DFT results

Ni₂RhAl₄ (space group R3̄m, No. 166)
functional: PBEsol
elastic constant C33: 291.9 GPa
elastic constant C44: 97.56 GPa
Poisson's ratio (Hill average): 0.236
longitudinal speed of sound in a polycrystal: 7.014 km/s
transverse speed of sound in a polycrystal: 4.123 km/s
elastic Debye temperature: 572.6 K

GaBSb₂ (space group R3m, No. 160)
functional: PBEsol
elastic constant C33: 160.0 GPa
elastic constant C44: 36.86 GPa
Poisson's ratio (Hill average): 0.250
Vickers hardness (empirical estimate): 6.181 GPa
longitudinal speed of sound in a polycrystal: 4.579 km/s
transverse speed of sound in a polycrystal: 2.642 km/s

Sc₂Rh₄PbAl (space group P4/mmm, No. 123)
functional: HSEsol
elastic constant C33: 264.5 GPa
elastic constant C44: 96.37 GPa
Poisson's ratio (Hill average): 0.287
longitudinal speed of sound in a polycrystal: 5.548 km/s
transverse speed of sound in a polycrystal: 3.034 km/s
elastic Debye temperature: 404.5 K

La2Ni3MnGe4 (space group P-4m2)
functional: r2SCAN
elastic constant C33: 158.1 GPa
elastic constant C44: 70.39 GPa
largest spin moment on one atom: 3.818 μB
Poisson's ratio (Hill average): 0.283
longitudinal speed of sound in a polycrystal: 4.910 km/s
transverse speed of sound in a polycrystal: 2.702 km/s

V₃Co₂Pt (space group P4/mmm, No. 123), on the lattice of V3Rh2Pt
functional: PBEsol
elastic constant C33: 271.9 GPa
elastic constant C44: 92.66 GPa
Poisson's ratio (Hill average): 0.292
longitudinal speed of sound in a polycrystal: 5.234 km/s
transverse speed of sound in a polycrystal: 2.835 km/s
elastic Debye temperature: 396.7 K

CaAuAg3 (space group I4mm), on the lattice of CaAuCd3
functional: r2SCAN
elastic constant C33: 66.74 GPa
elastic constant C44: 13.47 GPa
Poisson's ratio (Hill average): 0.342
longitudinal speed of sound in a polycrystal: 2.636 km/s
transverse speed of sound in a polycrystal: 1.291 km/s
elastic Debye temperature: 149.8 K

K₅AgO₂Se (space group P4/mmm, No. 123)
functional: PBEsol
elastic constant C33: 62.83 GPa
elastic constant C44: 7.69 GPa
Poisson's ratio (Hill average): 0.300
longitudinal speed of sound in a polycrystal: 3.888 km/s
transverse speed of sound in a polycrystal: 2.077 km/s
elastic Debye temperature: 227.9 K

RaAs₂O₆ (space group P3̄1m, No. 162)
functional: HSE06
elastic constant C33: 170.7 GPa
elastic constant C44: 40.30 GPa
Poisson's ratio (Hill average): 0.290
longitudinal speed of sound in a polycrystal: 5.633 km/s
transverse speed of sound in a polycrystal: 3.061 km/s
elastic Debye temperature: 422.3 K